orthorhombic cadmium aluminum chromium sulfide CdAlCrS4 [Imma] by PET-OMat-S (machine-learned potential) → G_H 31.12 GPa, E_VRH 82.66 GPa, highest Γ-point phonon frequency of the simulation cell 397.7 cm^-1, mixing energy relative to CdCr2S4 and CdAl2S4 in the Fd-3m structure -1.690 meV/atom, VRH Poisson's ratio 0.328, polycrystalline longitudinal elastic wave velocity v_l 5.626 km/s